When the isolated neutral He–La diatomic system (lowest electronic state found, head-on collision, vs. center-of-mass energy) is calculated with scalar-relativistic CCSD(T) (remark: not checked against measurements), the apsis of the collision at 1 eV is 1.938 Å, the apsis of the collision at 3 eV is 1.640 Å, the apsis of the collision at 10 eV is 1.313 Å, the apsis of the collision at 30 eV is 1.000 Å, the apsis of the collision at 100 eV is 0.710 Å and the apsis of the collision at 300 eV is 0.487 Å. When an isolated pair of neutral K and V atoms (lowest electronic state found, head-on collision, by centre-of-mass energy) is calculated with scalar-relativistic ωB97M-V (remark: not checked against measurements), the apsis of the collision at 1 eV is 2.113 Å, the apsis of the collision at 3 eV is 1.828 Å, the apsis of the collision at 10 eV is 1.524 Å, the apsis of the collision at 30 eV is 1.246 Å, the apsis of the collision at 100 eV is 0.942 Å and the apsis of the collision at 300 eV is 0.709 Å.